Task: estimate the G0W0@ωB97X-D3(BJ)//ωB97X-D3(BJ) result for gaseous SeHEt (name: ethylhydridoselenium).
Answer: IE of occupied level 7, numbered from the top with degenerate levels merged 16.1 eV

Task: estimate the G0W0@ωB97X-D3(BJ)//ωB97X-D3(BJ) result for gaseous SiMe3I (name: iodotrimethylsilane).
Answer: IE of occupied level 7, numbered from the top with degenerate levels merged 15.9 eV

Task: estimate the G0W0@ωB97X-D3(BJ)//ωB97X-D3(BJ) result for gaseous CF3O (name: trifluoromethoxy radical) (remark: not checked against measurements).
Answer: IE of occupied level 7, numbered from the top with degenerate levels merged 17.9 eV, IE of occupied level 8, numbered from the top with degenerate levels merged 18.3 eV, IE of occupied level 9, numbered from the top with degenerate levels merged 20.1 eV, IE of occupied level 10, numbered from the top with degenerate levels merged 20.7 eV, IE of occupied level 11, numbered from the top with degenerate levels merged 21.6 eV and IE of occupied level 12, numbered from the top with degenerate levels merged 24.1 eV

Task: estimate the G0W0@ωB97X-D3(BJ)//ωB97X-D3(BJ) result for gaseous BPhCl2 (name: dichloro(phenyl)borane).
Answer: IE of occupied level 7, numbered from the top with degenerate levels merged 13.4 eV, IE of occupied level 8, numbered from the top with degenerate levels merged 14.2 eV, IE of occupied level 9, numbered from the top with degenerate levels merged 14.8 eV, IE of occupied level 10, numbered from the top with degenerate levels merged 15.7 eV, IE of occupied level 11, numbered from the top with degenerate levels merged 16.8 eV and IE of occupied level 12, numbered from the top with degenerate levels merged 17.9 eV

Q: What does G0W0@ωB97X-D3(BJ)//ωB97X-D3(BJ) give for gaseous PtCp(OH) (name: (cyclopentadienyl)(hydroxo)platinum) (remark: not checked against measurements)?
A: The IE of occupied level 7, numbered from the top with degenerate levels merged is 12.2 eV, the IE of occupied level 8, numbered from the top with degenerate levels merged is 13.6 eV, the IE of occupied level 9, numbered from the top with degenerate levels merged is 14.0 eV, the IE of occupied level 10, numbered from the top with degenerate levels merged is 14.1 eV, the IE of occupied level 11, numbered from the top with degenerate levels merged is 15.0 eV and the IE of occupied level 12, numbered from the top with degenerate levels merged is 16.0 eV.

Task: estimate the G0W0@ωB97X-D3(BJ)//ωB97X-D3(BJ) result for gaseous ScCl2(OEt) (name: dichloro(ethoxo)scandium) (remark: not checked against measurements).
Answer: IE of occupied level 7, numbered from the top with degenerate levels merged 14.0 eV, IE of occupied level 8, numbered from the top with degenerate levels merged 14.9 eV, IE of occupied level 9, numbered from the top with degenerate levels merged 16.3 eV, IE of occupied level 10, numbered from the top with degenerate levels merged 16.7 eV, IE of occupied level 11, numbered from the top with degenerate levels merged 20.8 eV and IE of occupied level 12, numbered from the top with degenerate levels merged 23.9 eV

Task: estimate the G0W0@ωB97X-D3(BJ)//ωB97X-D3(BJ) result for gaseous Ru(CO)4(OH2) (name: aquatetracarbonylruthenium) (remark: not checked against measurements).
Answer: IE of occupied level 7, numbered from the top with degenerate levels merged 17.1 eV, IE of occupied level 8, numbered from the top with degenerate levels merged 18.5 eV, IE of occupied level 9, numbered from the top with degenerate levels merged 18.9 eV, IE of occupied level 10, numbered from the top with degenerate levels merged 20.8 eV and IE of occupied level 11, numbered from the top with degenerate levels merged 34.4 eV

Task: estimate the G0W0@ωB97X-D3(BJ)//ωB97X-D3(BJ) result for gaseous Fe(C4H6)(CO)2 (name: (butadiene)dicarbonyliron) (remark: not checked against measurements; a ground state's spin is unsure).
Answer: IE of occupied level 7, numbered from the top with degenerate levels merged 9.3 eV, IE of occupied level 8, numbered from the top with degenerate levels merged 9.7 eV, IE of occupied level 9, numbered from the top with degenerate levels merged 10.4 eV, IE of occupied level 10, numbered from the top with degenerate levels merged 11.7 eV, IE of occupied level 11, numbered from the top with degenerate levels merged 11.8 eV and IE of occupied level 12, numbered from the top with degenerate levels merged 13.1 eV

Q: What does G0W0@ωB97X-D3(BJ)//ωB97X-D3(BJ) give for gaseous GeMe3(NEt2) (name: (diethylamino)trimethylgermane)?
A: The IE of occupied level 7, numbered from the top with degenerate levels merged is 13.7 eV, the IE of occupied level 8, numbered from the top with degenerate levels merged is 13.9 eV, the IE of occupied level 9, numbered from the top with degenerate levels merged is 14.3 eV, the IE of occupied level 10, numbered from the top with degenerate levels merged is 14.7 eV, the IE of occupied level 11, numbered from the top with degenerate levels merged is 15.5 eV and the IE of occupied level 12, numbered from the top with degenerate levels merged is 15.8 eV.

Task: estimate the G0W0@ωB97X-D3(BJ)//ωB97X-D3(BJ) result for gaseous TaO2I (name: iododioxotantalum) (remark: not checked against measurements).
Answer: IE of occupied level 7, numbered from the top with degenerate levels merged 12.8 eV, IE of occupied level 8, numbered from the top with degenerate levels merged 13.1 eV, IE of occupied level 9, numbered from the top with degenerate levels merged 13.5 eV, IE of occupied level 10, numbered from the top with degenerate levels merged 21.3 eV and IE of occupied level 11, numbered from the top with degenerate levels merged 27.6 eV

Task: estimate the G0W0@ωB97X-D3(BJ)//ωB97X-D3(BJ) result for gaseous Ru(CO)(PF3) (name: carbonyl(trifluorophosphine)ruthenium) (remark: not checked against measurements; a ground state's spin is unsure).
Answer: IE of occupied level 7, numbered from the top with degenerate levels merged 15.4 eV, IE of occupied level 8, numbered from the top with degenerate levels merged 15.8 eV, IE of occupied level 9, numbered from the top with degenerate levels merged 17.0 eV, IE of occupied level 10, numbered from the top with degenerate levels merged 18.1 eV, IE of occupied level 11, numbered from the top with degenerate levels merged 18.8 eV and IE of occupied level 12, numbered from the top with degenerate levels merged 22.1 eV

Q: What does G0W0@ωB97X-D3(BJ)//ωB97X-D3(BJ) give for gaseous Y(EtCp)2 (name: bis(ethylcyclopentadienyl)yttrium) (remark: not checked against measurements)?
A: The IE of occupied level 7, numbered from the top with degenerate levels merged is 12.6 eV, the IE of occupied level 8, numbered from the top with degenerate levels merged is 13.1 eV, the IE of occupied level 9, numbered from the top with degenerate levels merged is 13.4 eV, the IE of occupied level 10, numbered from the top with degenerate levels merged is 13.5 eV, the IE of occupied level 11, numbered from the top with degenerate levels merged is 13.6 eV and the IE of occupied level 12, numbered from the top with degenerate levels merged is 14.5 eV.

Task: estimate the G0W0@ωB97X-D3(BJ)//ωB97X-D3(BJ) result for gaseous NbOF3 (name: trifluorooxoniobium) (remark: not checked against measurements).
Answer: IE of occupied level 7, numbered from the top with degenerate levels merged 27.9 eV and IE of occupied level 8, numbered from the top with degenerate levels merged 36.8 eV

Task: estimate the G0W0@ωB97X-D3(BJ)//ωB97X-D3(BJ) result for gaseous AlMe(iPr) (name: isopropyl(methyl)aluminium) (remark: not checked against measurements).
Answer: IE of occupied level 7, numbered from the top with degenerate levels merged 12.4 eV, IE of occupied level 8, numbered from the top with degenerate levels merged 13.7 eV, IE of occupied level 9, numbered from the top with degenerate levels merged 14.0 eV, IE of occupied level 10, numbered from the top with degenerate levels merged 15.1 eV, IE of occupied level 11, numbered from the top with degenerate levels merged 15.3 eV and IE of occupied level 12, numbered from the top with degenerate levels merged 18.9 eV

Task: estimate the G0W0@ωB97X-D3(BJ)//ωB97X-D3(BJ) result for gaseous Rh(SiH3)(CO)4 (name: tetracarbonyl(silyl)rhodium) (remark: not checked against measurements).
Answer: IE of occupied level 7, numbered from the top with degenerate levels merged 16.1 eV, IE of occupied level 8, numbered from the top with degenerate levels merged 16.2 eV, IE of occupied level 9, numbered from the top with degenerate levels merged 16.7 eV, IE of occupied level 10, numbered from the top with degenerate levels merged 18.0 eV, IE of occupied level 11, numbered from the top with degenerate levels merged 19.3 eV and IE of occupied level 12, numbered from the top with degenerate levels merged 19.7 eV

Task: estimate the G0W0@ωB97X-D3(BJ)//ωB97X-D3(BJ) result for gaseous RhF6 (name: rhodium hexafluoride) (remark: not checked against measurements).
Answer: IE of occupied level 7, numbered from the top with degenerate levels merged 18.1 eV, IE of occupied level 8, numbered from the top with degenerate levels merged 18.7 eV, IE of occupied level 9, numbered from the top with degenerate levels merged 20.0 eV, IE of occupied level 10, numbered from the top with degenerate levels merged 20.6 eV, IE of occupied level 11, numbered from the top with degenerate levels merged 20.6 eV and IE of occupied level 12, numbered from the top with degenerate levels merged 37.0 eV

Q: What does G0W0@ωB97X-D3(BJ)//ωB97X-D3(BJ) give for gaseous BMe2I (name: iododimethylborane)?
A: The IE of occupied level 7, numbered from the top with degenerate levels merged is 15.0 eV and the IE of occupied level 8, numbered from the top with degenerate levels merged is 15.6 eV.

Task: estimate the G0W0@ωB97X-D3(BJ)//ωB97X-D3(BJ) result for gaseous SiBrI2 (name: bromodiiodosilyl radical) (remark: not checked against measurements).
Answer: IE of occupied level 7, numbered from the top with degenerate levels merged 11.1 eV, IE of occupied level 8, numbered from the top with degenerate levels merged 11.8 eV, IE of occupied level 9, numbered from the top with degenerate levels merged 12.2 eV, IE of occupied level 10, numbered from the top with degenerate levels merged 12.7 eV, IE of occupied level 11, numbered from the top with degenerate levels merged 12.8 eV and IE of occupied level 12, numbered from the top with degenerate levels merged 13.1 eV

Task: estimate the G0W0@ωB97X-D3(BJ)//ωB97X-D3(BJ) result for gaseous Fe(dmbd)(CO)3 (name: tricarbonyl(2,3-dimethylbutadiene)iron) (remark: not checked against measurements).
Answer: IE of occupied level 7, numbered from the top with degenerate levels merged 12.7 eV, IE of occupied level 8, numbered from the top with degenerate levels merged 13.3 eV, IE of occupied level 9, numbered from the top with degenerate levels merged 13.9 eV, IE of occupied level 10, numbered from the top with degenerate levels merged 14.4 eV, IE of occupied level 11, numbered from the top with degenerate levels merged 14.5 eV and IE of occupied level 12, numbered from the top with degenerate levels merged 14.6 eV

Q: What does G0W0@ωB97X-D3(BJ)//ωB97X-D3(BJ) give for gaseous V(NEtMe) (name: (ethylmethylamido)vanadium) (remark: not checked against measurements)?
A: The IE of occupied level 7, numbered from the top with degenerate levels merged is 12.5 eV, the IE of occupied level 8, numbered from the top with degenerate levels merged is 13.3 eV, the IE of occupied level 9, numbered from the top with degenerate levels merged is 14.3 eV, the IE of occupied level 10, numbered from the top with degenerate levels merged is 14.9 eV, the IE of occupied level 11, numbered from the top with degenerate levels merged is 15.3 eV and the IE of occupied level 12, numbered from the top with degenerate levels merged is 15.7 eV.

Q: What does G0W0@ωB97X-D3(BJ)//ωB97X-D3(BJ) give for gaseous RhCp(C4H6) (name: (butadiene)(cyclopentadienyl)rhodium) (remark: not checked against measurements)?
A: The IE of occupied level 7, numbered from the top with degenerate levels merged is 11.3 eV, the IE of occupied level 8, numbered from the top with degenerate levels merged is 12.9 eV, the IE of occupied level 9, numbered from the top with degenerate levels merged is 13.1 eV, the IE of occupied level 10, numbered from the top with degenerate levels merged is 13.7 eV, the IE of occupied level 11, numbered from the top with degenerate levels merged is 14.0 eV and the IE of occupied level 12, numbered from the top with degenerate levels merged is 14.9 eV.

Q: What does G0W0@ωB97X-D3(BJ)//ωB97X-D3(BJ) give for gaseous Ge(SH)4 (name: tetrakis(sulfanyl)germane)?
A: The IE of occupied level 7, numbered from the top with degenerate levels merged is 13.9 eV, the IE of occupied level 8, numbered from the top with degenerate levels merged is 15.4 eV and the IE of occupied level 9, numbered from the top with degenerate levels merged is 17.3 eV.

Q: What does G0W0@ωB97X-D3(BJ)//ωB97X-D3(BJ) give for gaseous HfOF2 (name: difluorooxohafnium) (remark: not checked against measurements)?
A: The IE of occupied level 7, numbered from the top with degenerate levels merged is 15.9 eV, the IE of occupied level 8, numbered from the top with degenerate levels merged is 26.6 eV and the IE of occupied level 9, numbered from the top with degenerate levels merged is 35.7 eV.

Task: estimate the G0W0@ωB97X-D3(BJ)//ωB97X-D3(BJ) result for gaseous MoCl(PMe3) (name: chloro(trimethylphosphine)molybdenum) (remark: not checked against measurements).
Answer: IE of occupied level 7, numbered from the top with degenerate levels merged 10.4 eV, IE of occupied level 8, numbered from the top with degenerate levels merged 11.2 eV, IE of occupied level 9, numbered from the top with degenerate levels merged 11.8 eV, IE of occupied level 10, numbered from the top with degenerate levels merged 12.7 eV, IE of occupied level 11, numbered from the top with degenerate levels merged 14.5 eV and IE of occupied level 12, numbered from the top with degenerate levels merged 14.9 eV

Q: What does G0W0@ωB97X-D3(BJ)//ωB97X-D3(BJ) give for gaseous Fe(CO)5 (name: pentacarbonyliron) (remark: not checked against measurements)?
A: The IE of occupied level 7, numbered from the top with degenerate levels merged is 16.6 eV, the IE of occupied level 8, numbered from the top with degenerate levels merged is 17.4 eV, the IE of occupied level 9, numbered from the top with degenerate levels merged is 19.0 eV, the IE of occupied level 10, numbered from the top with degenerate levels merged is 19.5 eV, the IE of occupied level 11, numbered from the top with degenerate levels merged is 20.2 eV and the IE of occupied level 12, numbered from the top with degenerate levels merged is 35.1 eV.

Task: estimate the G0W0@ωB97X-D3(BJ)//ωB97X-D3(BJ) result for gaseous TaF5(PMe3) (name: pentafluoro(trimethylphosphine)tantalum) (remark: not checked against measurements).
Answer: IE of occupied level 7, numbered from the top with degenerate levels merged 15.2 eV, IE of occupied level 8, numbered from the top with degenerate levels merged 15.7 eV, IE of occupied level 9, numbered from the top with degenerate levels merged 16.0 eV, IE of occupied level 10, numbered from the top with degenerate levels merged 16.1 eV, IE of occupied level 11, numbered from the top with degenerate levels merged 16.3 eV and IE of occupied level 12, numbered from the top with degenerate levels merged 16.5 eV

Task: estimate the G0W0@ωB97X-D3(BJ)//ωB97X-D3(BJ) result for gaseous LaCl2(SH) (name: dichloro(sulfanyl)lanthanum) (remark: not checked against measurements).
Answer: IE of occupied level 7, numbered from the top with degenerate levels merged 13.8 eV, IE of occupied level 8, numbered from the top with degenerate levels merged 21.4 eV, IE of occupied level 9, numbered from the top with degenerate levels merged 23.2 eV, IE of occupied level 10, numbered from the top with degenerate levels merged 23.7 eV, IE of occupied level 11, numbered from the top with degenerate levels merged 27.3 eV and IE of occupied level 12, numbered from the top with degenerate levels merged 27.4 eV

Task: estimate the G0W0@ωB97X-D3(BJ)//ωB97X-D3(BJ) result for gaseous MoCl4(OMe) (name: tetrachloro(methoxo)molybdenum) (remark: not checked against measurements).
Answer: IE of occupied level 7, numbered from the top with degenerate levels merged 11.9 eV, IE of occupied level 8, numbered from the top with degenerate levels merged 12.6 eV, IE of occupied level 9, numbered from the top with degenerate levels merged 12.8 eV, IE of occupied level 10, numbered from the top with degenerate levels merged 12.9 eV, IE of occupied level 11, numbered from the top with degenerate levels merged 13.4 eV and IE of occupied level 12, numbered from the top with degenerate levels merged 14.0 eV

Q: What does G0W0@ωB97X-D3(BJ)//ωB97X-D3(BJ) give for gaseous Si(tBu)F2 (name: (tert-butyl)difluorosilicon) (remark: not checked against measurements)?
A: The IE of occupied level 7, numbered from the top with degenerate levels merged is 14.1 eV, the IE of occupied level 8, numbered from the top with degenerate levels merged is 15.2 eV, the IE of occupied level 9, numbered from the top with degenerate levels merged is 15.4 eV, the IE of occupied level 10, numbered from the top with degenerate levels merged is 15.7 eV, the IE of occupied level 11, numbered from the top with degenerate levels merged is 15.9 eV and the IE of occupied level 12, numbered from the top with degenerate levels merged is 16.1 eV.

Task: estimate the G0W0@ωB97X-D3(BJ)//ωB97X-D3(BJ) result for gaseous BrF4 (name: bromine tetrafluoride) (remark: not checked against measurements).
Answer: IE of occupied level 7, numbered from the top with degenerate levels merged 16.4 eV, IE of occupied level 8, numbered from the top with degenerate levels merged 17.1 eV, IE of occupied level 9, numbered from the top with degenerate levels merged 18.0 eV, IE of occupied level 10, numbered from the top with degenerate levels merged 18.9 eV, IE of occupied level 11, numbered from the top with degenerate levels merged 19.9 eV and IE of occupied level 12, numbered from the top with degenerate levels merged 27.6 eV

Task: estimate the G0W0@ωB97X-D3(BJ)//ωB97X-D3(BJ) result for gaseous W(C6H6) (name: (benzene)tungsten) (remark: not checked against measurements; a ground state's spin is unsure).
Answer: IE of occupied level 7, numbered from the top with degenerate levels merged 13.4 eV, IE of occupied level 8, numbered from the top with degenerate levels merged 15.1 eV, IE of occupied level 9, numbered from the top with degenerate levels merged 15.3 eV, IE of occupied level 10, numbered from the top with degenerate levels merged 16.3 eV, IE of occupied level 11, numbered from the top with degenerate levels merged 17.9 eV and IE of occupied level 12, numbered from the top with degenerate levels merged 20.0 eV

Q: What does G0W0@ωB97X-D3(BJ)//ωB97X-D3(BJ) give for gaseous ZrPh(OMe)3 (name: trimethoxo(phenyl)zirconium) (remark: not checked against measurements)?
A: The IE of occupied level 7, numbered from the top with degenerate levels merged is 12.0 eV, the IE of occupied level 8, numbered from the top with degenerate levels merged is 13.0 eV, the IE of occupied level 9, numbered from the top with degenerate levels merged is 13.9 eV, the IE of occupied level 10, numbered from the top with degenerate levels merged is 14.3 eV, the IE of occupied level 11, numbered from the top with degenerate levels merged is 14.9 eV and the IE of occupied level 12, numbered from the top with degenerate levels merged is 15.1 eV.